First-principles data

- initially clean Si(100)-p(2×2) with buckled dimers after adsorption of 13.5 S atoms per nm², 1.18 nm² supercell: r²SCAN+rVV10 (remark: a rebuilt layer, which a real surface needn't reach; from a provisional projection) bond-averaged S-Si ICOHP for added S atoms with Si coordination number 2 -6.35 eV, average S–Si ICOBI of added S atoms coordinated to 2 Si 0.91